Computed values

Formula, Symmetry, System, Method, Frequency below which heat is carried in 100 nm grains (50%) [cm-1], Frequency below which heat is carried in 100 nm grains (90%) [cm-1]
trigonal CaMn8S16 (calcium manganese sulfide), P-3m1, at a temperature of 600 K, r²SCAN+rVV10, 83, 171
orthorhombic SnS (tin sulfide), P212121, at a temperature of 300 K, r²SCAN+rVV10, 33, 101